Computed values

crystal	space group	theory	atomic volume [Å^3/atom]
AgHgOBr	Pmma	r²SCAN+rVV10	21.8